Relaxed structures from a DFT study of these cases:
- a 2-atom Ni cluster on θ-TaN(0001), with a full layer of NH in the places of the next N
- a single Ni adatom on θ-TaN(0001), with a full layer of NH in the places of the next N
- a 3-atom Ni cluster on θ-TaN(0001), with a full layer of NH in the places of the next N
- a 4-atom Ni cluster on θ-TaN(0001), with a full layer of NH in the places of the next N
- a 5-atom Ni cluster on θ-TaN(0001), with a full layer of NH in the places of the next N
- a 6-atom Ni cluster on θ-TaN(0001), with a full layer of NH in the places of the next N

They can include metastable forms and reference structures, such as a clean host or a free molecule. Learned potentials proposed many of the starting structures, and made any amorphous part.

A slab (H12N48Ni3Ta48, net moment 1.8 μB), relaxed in PBEsol with the first 36 atoms held:
111
Lattice="10.1499 0 0 -5.0749 8.79 0 0 0 29.4" pbc="T T F"
Ta 0 0 2
Ta 5.075 0 2
Ta 2.537 1.465 2
Ta 7.612 1.465 2
Ta 0 2.93 2
Ta 5.075 2.93 2
Ta -2.538 4.395 2
Ta 2.537 4.395 2
Ta 0 5.86 2
Ta 5.075 5.86 2
Ta -2.538 7.325 2
Ta 2.537 7.325 2
N 3.383 0 3.44
N 8.458 0 3.44
N 0.846 1.465 3.44
N 5.921 1.465 3.44
N -1.692 2.93 3.44
N 3.383 2.93 3.44
N 0.846 4.395 3.44
N 5.921 4.395 3.44
N -1.692 5.86 3.44
N 3.383 5.86 3.44
N -4.229 7.325 3.44
N 0.846 7.325 3.44
Ta 0 0 4.88
Ta 5.075 0 4.88
Ta 2.537 1.465 4.88
Ta 7.612 1.465 4.88
Ta 0 2.93 4.88
Ta 5.075 2.93 4.88
Ta -2.538 4.395 4.88
Ta 2.537 4.395 4.88
Ta 0 5.86 4.88
Ta 5.075 5.86 4.88
Ta -2.538 7.325 4.88
Ta 2.537 7.325 4.88
N 3.383 0 6.307
N 0.844 1.463 6.31
N 5.919 1.467 6.31
N -1.692 2.93 6.307
N 3.383 2.931 6.311
N 0.847 4.395 6.312
N 5.92 4.396 6.312
N -1.689 5.86 6.31
N 3.383 5.86 6.311
N 0.847 7.325 6.312
N 5.92 7.324 6.312
N 3.383 8.789 6.312
Ta 5.074 0.002 7.755
Ta 2.536 1.463 7.755
Ta 7.611 1.467 7.755
Ta -0.001 2.928 7.755
Ta 5.073 2.933 7.758
Ta -2.536 4.395 7.755
Ta 2.539 4.398 7.761
Ta 0.003 5.86 7.758
Ta 5.071 5.86 7.761
Ta -2.536 7.324 7.755
Ta 2.539 7.322 7.761
Ta 5.073 8.787 7.758
N 3.383 0 9.158
N 8.453 0 9.163
N 0.837 1.45 9.165
N 5.912 1.48 9.165
N -1.692 2.93 9.158
N 3.378 2.93 9.163
N 0.848 4.391 9.163
N 5.923 4.4 9.163
N -1.675 5.86 9.165
N 3.383 5.86 9.173
N -4.227 7.32 9.163
N 0.849 7.329 9.163
Ta 5.072 0.016 10.606
Ta 2.525 1.454 10.606
Ta 7.6 1.476 10.606
Ta -0.004 2.914 10.606
Ta 5.072 2.934 10.637
Ta 2.511 4.35 10.62
Ta -2.523 4.401 10.606
Ta 0.005 5.86 10.637
Ta 5.127 5.86 10.62
Ta -2.522 7.32 10.606
Ta 2.511 7.37 10.62
Ta 5.072 8.786 10.637
N 3.384 0 11.848
N -1.692 2.931 11.848
N 8.463 0.007 11.928
N 0.846 1.465 11.859
N 5.92 1.466 11.859
N 3.388 2.923 11.927
N 0.837 4.396 11.927
N 5.924 4.387 11.928
N -1.691 5.86 11.859
N -4.225 7.333 11.928
N 0.837 7.324 11.928
Ni 4.075 4.662 12.715
Ni 2 5.861 12.715
Ni 4.075 7.06 12.715
H 3.383 0.001 12.869
H 8.257 0.399 12.854
H 0.828 1.434 12.88
H 5.902 1.497 12.88
H 3.183 2.534 12.854
H -1.692 2.931 12.869
H 0.603 4.024 12.855
H 6.365 4.37 12.854
H -1.655 5.86 12.88
H -3.785 7.349 12.855
H 0.601 7.698 12.854
N 3.384 5.861 13.893
H 3.383 5.86 14.915

A slab (H12N48Ni3Ta48, net moment 0.6 μB), relaxed in PBEsol with the first 36 atoms held:
111
Lattice="10.1499 0 0 -5.0749 8.79 0 0 0 29.4" pbc="T T F"
Ta 0 0 2
Ta 5.075 0 2
Ta 2.537 1.465 2
Ta 7.612 1.465 2
Ta 0 2.93 2
Ta 5.075 2.93 2
Ta -2.538 4.395 2
Ta 2.537 4.395 2
Ta 0 5.86 2
Ta 5.075 5.86 2
Ta -2.538 7.325 2
Ta 2.537 7.325 2
N 3.383 0 3.44
N 8.458 0 3.44
N 0.846 1.465 3.44
N 5.921 1.465 3.44
N -1.692 2.93 3.44
N 3.383 2.93 3.44
N 0.846 4.395 3.44
N 5.921 4.395 3.44
N -1.692 5.86 3.44
N 3.383 5.86 3.44
N -4.229 7.325 3.44
N 0.846 7.325 3.44
Ta 0 0 4.88
Ta 5.075 0 4.88
Ta 2.537 1.465 4.88
Ta 7.612 1.465 4.88
Ta 0 2.93 4.88
Ta 5.075 2.93 4.88
Ta -2.538 4.395 4.88
Ta 2.537 4.395 4.88
Ta 0 5.86 4.88
Ta 5.075 5.86 4.88
Ta -2.538 7.325 4.88
Ta 2.537 7.325 4.88
N 3.381 0 6.314
N 8.453 0 6.309
N 0.848 1.469 6.309
N 5.922 1.464 6.31
N -1.691 2.929 6.314
N 3.381 2.93 6.31
N 0.846 4.394 6.31
N 5.921 4.396 6.31
N -1.693 5.86 6.31
N 3.384 5.861 6.314
N -4.227 7.321 6.309
N 0.846 7.326 6.31
Ta 0 0 7.729
Ta 5.07 0 7.758
Ta 2.538 1.467 7.762
Ta 7.609 1.464 7.762
Ta 0.001 2.932 7.762
Ta 5.075 2.93 7.755
Ta -2.535 4.391 7.758
Ta 2.539 4.399 7.758
Ta 0 5.86 7.755
Ta 5.076 5.857 7.762
Ta -2.537 7.322 7.762
Ta 2.534 7.325 7.762
N 8.452 0 9.148
N 0.849 1.47 9.148
N -4.226 7.32 9.148
N 3.375 0 9.178
N 5.921 1.454 9.164
N -1.688 2.923 9.178
N 3.373 2.936 9.164
N 0.855 4.389 9.164
N 5.93 4.401 9.164
N -1.702 5.855 9.163
N 3.387 5.867 9.178
N 0.846 7.336 9.164
Ta 0 0 10.493
Ta 5.052 0 10.612
Ta 5.075 2.93 10.599
Ta -2.526 4.375 10.612
Ta 2.549 4.415 10.612
Ta 0 5.86 10.599
Ta 2.535 1.488 10.659
Ta 7.594 1.452 10.659
Ta 0.021 2.939 10.659
Ta 5.096 5.851 10.659
Ta -2.54 7.303 10.659
Ta 2.519 7.338 10.659
N 5.877 1.478 11.849
N 3.417 2.962 11.849
N 0.856 4.44 11.849
N 5.931 4.351 11.849
N -1.658 5.829 11.849
N 0.802 7.312 11.849
N 3.346 0 11.958
N -1.674 2.897 11.958
N 3.402 5.892 11.958
N 8.044 0 12.313
N 1.053 1.824 12.315
N -4.022 6.967 12.313
Ni 1.398 0.001 12.556
Ni -0.699 1.211 12.556
Ni 4.376 7.58 12.555
H 5.86 1.529 12.869
H 3.469 2.953 12.869
H 8.279 3.237 12.907
H 5.896 4.311 12.869
H 0.822 4.481 12.869
H 3.207 5.554 12.908
H -1.606 5.839 12.869
H 0.785 7.262 12.869
H -1.336 8.789 12.907
H 7.308 0.001 13.032
H 1.421 2.462 13.033
H -3.654 6.329 13.032

A slab (H12N48Ni3Ta48, net moment 1.1 μB), relaxed in PBEsol with the first 36 atoms held:
111
Lattice="10.1499 0 0 -5.0749 8.79 0 0 0 29.4" pbc="T T F"
Ta 0 0 2
Ta 5.075 0 2
Ta 2.537 1.465 2
Ta 7.612 1.465 2
Ta 0 2.93 2
Ta 5.075 2.93 2
Ta -2.538 4.395 2
Ta 2.537 4.395 2
Ta 0 5.86 2
Ta 5.075 5.86 2
Ta -2.538 7.325 2
Ta 2.537 7.325 2
N 3.383 0 3.44
N 8.458 0 3.44
N 0.846 1.465 3.44
N 5.921 1.465 3.44
N -1.692 2.93 3.44
N 3.383 2.93 3.44
N 0.846 4.395 3.44
N 5.921 4.395 3.44
N -1.692 5.86 3.44
N 3.383 5.86 3.44
N -4.229 7.325 3.44
N 0.846 7.325 3.44
Ta 0 0 4.88
Ta 5.075 0 4.88
Ta 2.537 1.465 4.88
Ta 7.612 1.465 4.88
Ta 0 2.93 4.88
Ta 5.075 2.93 4.88
Ta -2.538 4.395 4.88
Ta 2.537 4.395 4.88
Ta 0 5.86 4.88
Ta 5.075 5.86 4.88
Ta -2.538 7.325 4.88
Ta 2.537 7.325 4.88
N 0.843 1.466 6.31
N 5.923 1.466 6.308
N -1.69 2.928 6.311
N 3.38 2.936 6.308
N 0.848 4.394 6.316
N 5.92 4.4 6.311
N -1.689 5.857 6.308
N 3.381 5.862 6.318
N 0.849 7.322 6.313
N 5.918 7.322 6.312
N -1.692 8.789 6.305
N 3.382 8.789 6.314
Ta 5.074 -0.001 7.744
Ta 2.537 1.467 7.746
Ta 5.074 2.936 7.748
Ta -2.536 7.319 7.748
Ta 7.615 1.463 7.759
Ta 0.001 2.929 7.762
Ta 2.537 4.401 7.772
Ta 7.613 4.392 7.754
Ta 0.003 5.854 7.76
Ta 5.067 5.86 7.771
Ta 2.54 7.324 7.772
Ta 5.073 8.788 7.753
N 3.386 0 9.141
N 5.91 1.474 9.149
N 8.468 0.01 9.17
N 0.846 1.466 9.155
N 3.38 2.933 9.155
N 8.458 2.91 9.173
N 0.855 4.381 9.183
N 5.925 4.405 9.159
N -1.688 5.853 9.159
N 3.373 5.874 9.209
N 0.835 7.326 9.165
N 5.922 7.312 9.163
Ta 5.052 0.017 10.584
Ta 2.543 1.457 10.589
Ta 7.56 1.466 10.637
Ta 0.012 2.922 10.64
Ta 5.067 2.94 10.595
Ta -2.525 4.379 10.599
Ta -0.017 5.839 10.633
Ta -2.526 7.309 10.597
Ta 2.455 7.452 10.646
Ta -4.982 8.777 10.594
Ta 2.551 4.378 10.659
Ta 5.091 5.841 10.668
N 5.854 1.496 11.835
N 3.383 2.891 11.844
N 5.98 4.36 11.843
N -1.707 5.843 11.848
N -1.697 8.789 11.836
N 0.878 1.486 11.95
N -4.184 7.302 11.943
N 0.697 7.301 11.933
N -1.66 2.897 11.954
N 0.845 4.397 11.958
N 3.711 5.567 12.297
Ni 9.218 1.107 12.547
N 2.801 8.727 12.466
Ni 1.964 5.975 12.58
Ni 4.097 7.462 12.608
H 1.414 1.493 12.824
H 0.323 7.702 12.801
H 3.392 0.026 12.858
H 5.82 1.566 12.853
H 3.402 2.863 12.864
H -1.858 3.307 12.873
H 0.622 4.077 12.909
H 6.023 4.363 12.864
H -1.696 5.868 12.869
H -3.724 7.375 12.857
H 4.118 4.958 13.019
H 2.028 8.78 13.136

A slab (H12N48Ni3Ta48, net moment 1.4 μB), relaxed in r2SCAN+rVV10 with the first 36 atoms held:
111
Lattice="10.1499 0 0 -5.0749 8.79 0 0 0 29.4" pbc="T T F"
Ta 0 0 2
Ta 5.075 0 2
Ta 2.537 1.465 2
Ta 7.612 1.465 2
Ta 0 2.93 2
Ta 5.075 2.93 2
Ta -2.538 4.395 2
Ta 2.537 4.395 2
Ta 0 5.86 2
Ta 5.075 5.86 2
Ta -2.538 7.325 2
Ta 2.537 7.325 2
N 3.383 0 3.44
N 8.458 0 3.44
N 0.846 1.465 3.44
N 5.921 1.465 3.44
N -1.692 2.93 3.44
N 3.383 2.93 3.44
N 0.846 4.395 3.44
N 5.921 4.395 3.44
N -1.692 5.86 3.44
N 3.383 5.86 3.44
N -4.229 7.325 3.44
N 0.846 7.325 3.44
Ta 0 0 4.88
Ta 5.075 0 4.88
Ta 2.537 1.465 4.88
Ta 7.612 1.465 4.88
Ta 0 2.93 4.88
Ta 5.075 2.93 4.88
Ta -2.538 4.395 4.88
Ta 2.537 4.395 4.88
Ta 0 5.86 4.88
Ta 5.075 5.86 4.88
Ta -2.538 7.325 4.88
Ta 2.537 7.325 4.88
N 3.381 0 6.32
N 8.454 0 6.316
N 0.847 1.468 6.316
N 5.922 1.464 6.316
N -1.691 2.928 6.32
N 3.381 2.929 6.316
N 0.845 4.393 6.316
N 5.92 4.397 6.316
N -1.694 5.861 6.316
N 3.384 5.862 6.32
N -4.228 7.322 6.316
N 0.847 7.326 6.316
Ta 0 0 7.745
Ta 5.072 0 7.769
Ta 2.538 1.467 7.775
Ta 7.61 1.465 7.776
Ta 0.001 2.932 7.775
Ta 5.075 2.93 7.764
Ta -2.536 4.393 7.769
Ta 2.539 4.397 7.769
Ta 0 5.86 7.764
Ta 5.076 5.858 7.775
Ta -2.537 7.323 7.775
Ta 2.535 7.325 7.776
N 3.375 0 9.195
N 8.449 0 9.175
N 0.85 1.473 9.174
N 5.922 1.454 9.177
N -1.688 2.923 9.196
N 3.374 2.934 9.177
N 0.853 4.389 9.177
N 5.928 4.401 9.177
N -1.701 5.856 9.177
N 3.387 5.867 9.196
N -4.225 7.317 9.174
N 0.847 7.335 9.177
Ta 0.002 0 10.517
Ta 5.05 0 10.63
Ta 5.074 2.93 10.615
Ta -2.526 4.374 10.63
Ta 2.549 4.416 10.63
Ta -0.001 5.86 10.615
Ta 2.54 1.494 10.688
Ta 7.585 1.452 10.69
Ta 0.023 2.946 10.688
Ta 5.098 5.843 10.688
Ta -2.535 7.296 10.688
Ta 2.51 7.338 10.69
N 5.868 1.483 11.87
N 3.424 2.966 11.87
N 5.931 4.342 11.869
N 0.856 4.448 11.869
N -1.651 5.824 11.87
N 0.793 7.307 11.87
N 3.38 0 11.977
N -1.692 2.93 11.975
N 3.383 5.86 11.975
N 8.02 0 12.325
N 1.064 1.84 12.327
N -4.011 6.95 12.327
Ni 1.391 0 12.589
Ni -0.696 1.204 12.587
Ni 4.379 7.585 12.587
H 3.749 0 12.924
H 5.843 1.53 12.881
H 3.476 2.963 12.881
H -1.873 3.247 12.924
H 5.901 4.3 12.881
H 0.826 4.49 12.881
H 3.202 5.543 12.924
H -1.599 5.827 12.881
H 0.768 7.26 12.881
H 1.423 2.459 13.05
H -3.652 6.331 13.049
H 7.308 0 13.051

A slab (H12N48Ni3Ta48, net moment 0.3 μB), relaxed in RPBE with the first 36 atoms held:
111
Lattice="10.1499 0 0 -5.0749 8.79 0 0 0 29.4" pbc="T T F"
Ta 0 0 2
Ta 5.075 0 2
Ta 2.537 1.465 2
Ta 7.612 1.465 2
Ta 0 2.93 2
Ta 5.075 2.93 2
Ta -2.538 4.395 2
Ta 2.537 4.395 2
Ta 0 5.86 2
Ta 5.075 5.86 2
Ta -2.538 7.325 2
Ta 2.537 7.325 2
N 3.383 0 3.44
N 8.458 0 3.44
N 0.846 1.465 3.44
N 5.921 1.465 3.44
N -1.692 2.93 3.44
N 3.383 2.93 3.44
N 0.846 4.395 3.44
N 5.921 4.395 3.44
N -1.692 5.86 3.44
N 3.383 5.86 3.44
N -4.229 7.325 3.44
N 0.846 7.325 3.44
Ta 0 0 4.88
Ta 5.075 0 4.88
Ta 2.537 1.465 4.88
Ta 7.612 1.465 4.88
Ta 0 2.93 4.88
Ta 5.075 2.93 4.88
Ta -2.538 4.395 4.88
Ta 2.537 4.395 4.88
Ta 0 5.86 4.88
Ta 5.075 5.86 4.88
Ta -2.538 7.325 4.88
Ta 2.537 7.325 4.88
N 3.381 0 6.341
N 8.454 0 6.335
N 0.848 1.468 6.335
N 5.921 1.464 6.337
N -1.691 2.929 6.341
N 3.382 2.93 6.337
N 0.846 4.394 6.337
N 5.921 4.396 6.337
N -1.693 5.86 6.337
N 3.384 5.861 6.341
N -4.227 7.322 6.335
N 0.846 7.326 6.337
Ta 0 0 7.784
Ta 5.071 0 7.813
Ta 2.538 1.467 7.817
Ta 7.61 1.464 7.817
Ta 0.001 2.932 7.817
Ta 5.075 2.93 7.809
Ta -2.536 4.392 7.813
Ta 2.539 4.398 7.813
Ta 0 5.86 7.809
Ta 5.076 5.858 7.817
Ta -2.537 7.323 7.817
Ta 2.535 7.326 7.817
N 8.456 0 9.227
N 0.847 1.467 9.227
N 5.923 1.452 9.245
N 3.371 2.934 9.244
N 0.855 4.387 9.244
N 5.93 4.403 9.244
N -1.704 5.856 9.244
N -4.228 7.323 9.227
N 0.848 7.338 9.244
N 3.372 0 9.262
N -1.686 2.92 9.262
N 3.389 5.87 9.262
Ta 0 0 10.606
Ta 5.05 0 10.717
Ta 5.075 2.93 10.703
Ta -2.525 4.373 10.717
Ta 2.55 4.417 10.717
Ta 0 5.86 10.703
Ta 7.595 1.446 10.777
Ta 2.529 1.489 10.777
Ta 0.025 2.935 10.777
Ta 5.1 5.855 10.777
Ta -2.546 7.301 10.777
Ta 2.52 7.344 10.777
N 5.867 1.48 11.979
N 3.423 2.969 11.979
N 5.934 4.341 11.979
N 0.859 4.449 11.979
N -1.652 5.821 11.979
N 0.792 7.31 11.979
N 3.348 0 12.11
N -1.675 2.9 12.11
N 3.4 5.89 12.109
N 8.027 0 12.516
N 1.062 1.839 12.516
N -4.013 6.951 12.516
Ni 1.404 0 12.749
Ni -0.702 1.216 12.749
Ni 4.373 7.574 12.749
H 3.762 0 13.044
H 5.837 1.531 12.995
H 3.482 2.969 12.995
H -1.881 3.258 13.045
H 5.905 4.29 12.995
H 0.83 4.501 12.995
H 3.194 5.532 13.045
H -1.593 5.821 12.995
H 0.762 7.258 12.995
H 7.298 0 13.235
H 1.426 2.47 13.235
H -3.649 6.32 13.235

A slab (H12N48Ni4Ta48, net moment 1.8 μB), relaxed in PBEsol with the first 36 atoms held:
112
Lattice="10.1499 0 0 -5.0749 8.79 0 0 0 29.4" pbc="T T F"
Ta 0 0 2
Ta 5.075 0 2
Ta 2.537 1.465 2
Ta 7.612 1.465 2
Ta 0 2.93 2
Ta 5.075 2.93 2
Ta -2.538 4.395 2
Ta 2.537 4.395 2
Ta 0 5.86 2
Ta 5.075 5.86 2
Ta -2.538 7.325 2
Ta 2.537 7.325 2
N 3.383 0 3.44
N 8.458 0 3.44
N 0.846 1.465 3.44
N 5.921 1.465 3.44
N -1.692 2.93 3.44
N 3.383 2.93 3.44
N 0.846 4.395 3.44
N 5.921 4.395 3.44
N -1.692 5.86 3.44
N 3.383 5.86 3.44
N -4.229 7.325 3.44
N 0.846 7.325 3.44
Ta 0 0 4.88
Ta 5.075 0 4.88
Ta 2.537 1.465 4.88
Ta 7.612 1.465 4.88
Ta 0 2.93 4.88
Ta 5.075 2.93 4.88
Ta -2.538 4.395 4.88
Ta 2.537 4.395 4.88
Ta 0 5.86 4.88
Ta 5.075 5.86 4.88
Ta -2.538 7.325 4.88
Ta 2.537 7.325 4.88
N 3.381 0.001 6.307
N 0.845 1.462 6.31
N 5.92 1.467 6.31
N 3.382 2.933 6.315
N 8.457 2.928 6.307
N 0.851 4.394 6.311
N 5.919 4.395 6.31
N -1.692 5.86 6.308
N 3.383 5.86 6.315
N -4.231 7.326 6.311
N 0.85 7.325 6.309
N 3.382 8.788 6.315
Ta -2.538 4.394 7.744
Ta 0.002 5.859 7.747
Ta 5.073 -0.001 7.752
Ta 10.146 -0.001 7.763
Ta 2.536 1.468 7.758
Ta 7.609 1.463 7.757
Ta -0.001 2.927 7.752
Ta 5.071 2.931 7.758
Ta 2.541 4.397 7.772
Ta 5.073 5.863 7.755
Ta -2.539 7.328 7.754
Ta 2.54 7.32 7.769
N 5.929 4.396 9.145
N 3.372 0 9.157
N 0.842 1.455 9.165
N 5.922 1.475 9.159
N 3.378 2.94 9.174
N 8.451 2.928 9.155
N 0.847 4.385 9.158
N -1.69 5.856 9.155
N 3.398 5.856 9.197
N -4.225 7.338 9.162
N 0.845 7.324 9.153
N 3.374 8.783 9.18
Ta 5.064 0.006 10.595
Ta 10.134 0.009 10.649
Ta 2.522 1.471 10.611
Ta 7.599 1.45 10.615
Ta -0.014 2.918 10.594
Ta 5.079 2.928 10.643
Ta -2.509 4.403 10.612
Ta 0.003 5.856 10.59
Ta 5.182 5.855 10.588
Ta -2.53 7.325 10.621
Ta 2.495 4.405 10.674
Ta 2.5 7.317 10.659
N 3.387 0.015 11.845
N 5.906 1.44 11.844
N 0.777 4.358 11.841
N -1.626 5.888 11.835
N 0.79 7.354 11.834
N 0.838 1.479 11.859
N 3.379 2.906 11.947
N 5.983 4.324 11.904
N 8.414 2.872 11.953
N 3.376 8.781 11.954
N -4.119 7.494 12.136
N 2.847 5.818 12.362
Ni 4.218 4.593 12.58
Ni 4.195 7.05 12.567
H -1.069 2.668 12.722
H -3.662 8.129 12.81
H 8.258 0.353 12.897
H 0.871 1.491 12.882
H 5.918 1.495 12.866
H 3.261 2.519 12.892
H 0.738 4.346 12.862
H -1.561 5.844 12.858
H 0.737 7.394 12.853
H -1.598 8.776 12.862
H 2.09 5.841 13.056
Ni 6.179 5.859 13.145
Ni 7.277 3.855 13.189
H 6.687 4.817 14.33

A slab (H12N48Ni4Ta48, net moment 0.5 μB), relaxed in PBEsol with the first 36 atoms held:
112
Lattice="10.1499 0 0 -5.0749 8.79 0 0 0 29.4" pbc="T T F"
Ta 0 0 2
Ta 5.075 0 2
Ta 2.537 1.465 2
Ta 7.612 1.465 2
Ta 0 2.93 2
Ta 5.075 2.93 2
Ta -2.538 4.395 2
Ta 2.537 4.395 2
Ta 0 5.86 2
Ta 5.075 5.86 2
Ta -2.538 7.325 2
Ta 2.537 7.325 2
N 3.383 0 3.44
N 8.458 0 3.44
N 0.846 1.465 3.44
N 5.921 1.465 3.44
N -1.692 2.93 3.44
N 3.383 2.93 3.44
N 0.846 4.395 3.44
N 5.921 4.395 3.44
N -1.692 5.86 3.44
N 3.383 5.86 3.44
N -4.229 7.325 3.44
N 0.846 7.325 3.44
Ta 0 0 4.88
Ta 5.075 0 4.88
Ta 2.537 1.465 4.88
Ta 7.612 1.465 4.88
Ta 0 2.93 4.88
Ta 5.075 2.93 4.88
Ta -2.538 4.395 4.88
Ta 2.537 4.395 4.88
Ta 0 5.86 4.88
Ta 5.075 5.86 4.88
Ta -2.538 7.325 4.88
Ta 2.537 7.325 4.88
N 8.462 0.003 6.31
N 0.845 1.464 6.313
N 5.92 1.463 6.312
N -1.691 2.929 6.308
N 3.382 2.929 6.312
N 0.848 4.396 6.313
N 5.917 4.397 6.31
N -1.692 5.863 6.311
N 3.388 5.855 6.31
N -4.23 7.326 6.319
N 0.842 7.326 6.308
N -1.693 8.789 6.314
Ta 2.538 7.324 7.729
Ta 0.003 0 7.768
Ta 2.536 1.463 7.761
Ta 7.612 1.468 7.755
Ta 0.002 2.934 7.753
Ta 5.075 2.926 7.754
Ta 2.54 4.392 7.761
Ta 7.61 4.395 7.75
Ta -0.001 5.861 7.758
Ta 5.078 5.861 7.77
Ta -2.543 7.326 7.766
Ta -0.004 8.789 7.76
N 8.454 0.006 9.136
N 0.845 7.327 9.143
N 0.832 1.471 9.173
N 5.927 1.452 9.171
N -1.686 2.93 9.156
N 3.386 2.932 9.166
N 0.851 4.407 9.172
N 5.912 4.388 9.161
N -1.693 5.868 9.16
N 3.39 5.855 9.152
N -4.231 7.332 9.209
N -1.692 8.774 9.18
Ta 2.547 7.322 10.502
Ta 2.54 1.483 10.625
Ta 7.635 1.475 10.65
Ta 5.081 2.902 10.6
Ta 0.007 2.964 10.595
Ta 7.612 4.394 10.591
Ta -2.532 7.311 10.636
Ta -0.006 8.769 10.646
Ta 10.099 0.072 10.666
Ta 2.565 4.387 10.661
Ta 5.076 5.826 10.677
Ta -0.012 5.878 10.65
N -1.679 2.978 11.838
N 5.951 4.327 11.84
N -1.714 5.828 11.846
N 3.4 0.064 11.931
N 5.939 1.444 11.94
N 0.873 1.55 11.923
N 3.402 2.894 11.857
N 0.846 4.417 11.942
N 8.662 0.364 12.314
N 3.577 5.49 12.327
N 5.839 7.011 12.298
N 0.434 7.324 12.315
Ni 1.835 6.115 12.554
Ni 3.952 7.315 12.592
Ni 1.846 8.525 12.552
Ni -3.486 8.585 12.558
H 3.781 0.184 12.881
H 5.758 1.779 12.893
H 0.72 1.893 12.881
H 3.369 2.859 12.877
H -1.717 3.024 12.859
H 0.641 4.146 12.911
H 5.997 4.283 12.861
H -1.723 5.801 12.867
H -0.3 7.298 13.038
H 8.993 0.993 13.055
H 3.95 4.861 13.051
H 6.119 6.368 13.059

A slab (H12N48Ni4Ta48), relaxed in PBEsol with the first 36 atoms held:
112
Lattice="10.1499 0 0 -5.0749 8.79 0 0 0 29.4" pbc="T T F"
Ta 0 0 2
Ta 5.075 0 2
Ta 2.537 1.465 2
Ta 7.612 1.465 2
Ta 0 2.93 2
Ta 5.075 2.93 2
Ta -2.538 4.395 2
Ta 2.537 4.395 2
Ta 0 5.86 2
Ta 5.075 5.86 2
Ta -2.538 7.325 2
Ta 2.537 7.325 2
N 3.383 0 3.44
N 8.458 0 3.44
N 0.846 1.465 3.44
N 5.921 1.465 3.44
N -1.692 2.93 3.44
N 3.383 2.93 3.44
N 0.846 4.395 3.44
N 5.921 4.395 3.44
N -1.692 5.86 3.44
N 3.383 5.86 3.44
N -4.229 7.325 3.44
N 0.846 7.325 3.44
Ta 0 0 4.88
Ta 5.075 0 4.88
Ta 2.537 1.465 4.88
Ta 7.612 1.465 4.88
Ta 0 2.93 4.88
Ta 5.075 2.93 4.88
Ta -2.538 4.395 4.88
Ta 2.537 4.395 4.88
Ta 0 5.86 4.88
Ta 5.075 5.86 4.88
Ta -2.538 7.325 4.88
Ta 2.537 7.325 4.88
N 3.384 0.001 6.309
N 0.846 1.464 6.307
N 5.919 1.465 6.311
N 3.385 2.934 6.312
N 8.454 2.931 6.309
N 0.848 4.398 6.313
N 5.923 4.393 6.314
N -1.69 5.859 6.314
N 3.383 5.861 6.315
N -4.23 7.325 6.31
N 0.847 7.323 6.316
N 3.38 8.785 6.312
Ta 2.538 1.472 7.749
Ta -0.002 2.929 7.745
Ta -2.534 7.326 7.75
Ta 10.143 0.001 7.751
Ta 7.608 1.459 7.753
Ta 5.076 2.93 7.762
Ta -2.533 4.395 7.764
Ta 2.541 4.4 7.765
Ta -0.003 5.859 7.766
Ta 5.075 5.858 7.751
Ta 2.535 7.318 7.77
Ta -0.001 8.789 7.758
N 0.846 1.458 9.148
N -4.234 7.334 9.139
N 3.378 0.015 9.151
N 5.912 1.469 9.168
N 3.383 2.944 9.175
N 8.45 2.919 9.153
N 0.845 4.397 9.161
N 5.94 4.393 9.171
N -1.689 5.867 9.184
N 3.402 5.867 9.183
N 0.837 7.308 9.186
N 3.372 8.768 9.174
Ta 5.062 0.02 10.628
Ta 10.141 0.007 10.627
Ta 7.599 1.432 10.597
Ta 2.534 1.49 10.595
Ta -0.004 2.905 10.583
Ta 5.09 2.938 10.645
Ta 5.172 5.864 10.579
Ta -2.581 7.407 10.589
Ta -2.489 4.367 10.661
Ta 2.526 4.412 10.652
Ta -0.009 5.812 10.652
Ta 2.488 7.289 10.661
N 0.849 1.486 11.839
N 8.469 2.837 11.83
N 0.846 4.317 11.832
N 3.403 0.081 11.94
N 5.929 1.461 11.861
N 3.396 2.945 11.933
N 3.386 8.759 11.943
N 0.768 7.378 11.955
N 6.058 4.244 12.154
N -4.149 7.572 12.151
N 2.845 5.853 12.432
N -1.468 5.341 12.461
Ni 4.269 4.73 12.576
Ni -3.169 5.968 12.612
Ni 4.23 7.026 12.566
Ni -1.118 7.098 12.569
H 8.299 0.345 12.884
H 3.219 0.494 12.862
H 5.897 1.429 12.882
H 0.802 1.53 12.86
H 3.229 2.683 12.913
H 8.501 2.794 12.852
H 6.436 3.662 12.915
H 0.873 4.258 12.851
H 1.145 7.525 12.898
H -3.798 8.201 12.884
H -1.058 4.657 13.107
H 2.077 5.818 13.113
